Computed values

* Bi2Al4O9 [Pbam]: r²SCAN mass density 6.21 g/cm^3, formation energy with respect to competing phases -27 meV atom⁻¹, energy of cohesion 5.63 eV per atom; vs experiment: density 6.12 g/cm³
* Au4HgPd7 [P-1, #2], (1-21) slab: RPBE γ_surf 0.8 J m⁻²
* Ge2NiZr2 [C2/m, #12]: r²SCAN V/N 17 A^3/atom
* Sr2Au3Bi [Imm2]: r²SCAN bulk modulus K 52 GPa
* Ba2CdGe2O7 [P-421m, #113]: r2SCAN+rVV10, averaged at 300 K average effective mass of holes 4.32 m_e
* Er5Pd2Sc2Sn2 [Imm2, #44], no spin: r²SCAN formation energy from the elements -0.6 eV per atom
* AsCaNa [P4/nmm, #129]: r2SCAN+rVV10 formation energy from the elements -0.9 eV per atom
* Pt4Rh [I4/m, #87]: r²SCAN shear modulus 87 GPa, elastic modulus (E) 234 GPa
* Mg4(CN2)N2 [Pnma]: HSE theoretical E_gap 3.2 eV
* Y3Ni6Zn5 [Immm]: r2SCANh mass density 7.23 g/cm^3, formation energy with respect to competing phases 39 meV atom⁻¹
* Zr3Al [Pm-3m]: r²SCAN mass density 5.95 g/cm^3, formation energy with respect to competing phases -11 meV atom⁻¹, energy of cohesion 5.48 eV per atom, D(EF) 0.68 per eV per atom; vs experiment: density 5.971 g/cm³ (X-ray density)
* Bi2MgO4 [C2/m, #12]: r2SCAN+rVV10 shear modulus 38 GPa, elastic modulus (E) 97 GPa
* As2Cu [P21/c, #14]: HSE theoretical direct band gap 1.20 eV, theoretical band gap in the presence of spin-orbit coupling 1.08 eV
* TbCu4Al8 [I4/mmm], (310) surface: r²SCAN γ_surf 1.3 J m⁻²
* CaPtSn [Pnma, #62]: r²SCAN V/N 22 A^3/atom
* ordered Ga0.875Al0.125As [F-43m, #216]: r2SCAN+rVV10 V/N 23 A^3/atom
* Bi4Pd15Pt [P4/mmm, #123]: r²SCAN shear modulus 43 GPa, elastic modulus (E) 119 GPa
* AsPt [P63/mmc, #194]: r²SCAN bulk modulus K 157 GPa
* keatite silica, (101) slab: r²SCAN γ_surf 1.7 J m⁻²; vs experiment: SiO2 (amorphous): mean surface energy 0.259 J/m² (296 K, heat of solution)
* BaSnTeO6 [P312], (10-12) surface: r²SCAN (remark: may be polar) γ_surf 0.9 J m⁻²
* Al11Mg17Sn [Cm, #8]: r²SCAN bulk modulus K 53 GPa
* AuBaGa [P213, #198]: r2SCAN+rVV10 net spin moment 0.0 μB/atom
* AlHfNTi2 [Cmcm, #63]: r²SCAN shear modulus 115 GPa, elastic modulus (E) 276 GPa
* Cu3TbTe3 [Pnnm, #58], (001) slab: r²SCAN γ_surf 0.4 J m⁻²